[HSE] dehydroxylated pyrophyllite (Al2O11Si4), Ti at the Al position: charge-state transition level (+1/0) referenced to the VBM = 2.87 eV, charge-state transition level (+1/0) under the CBM = 3.24 eV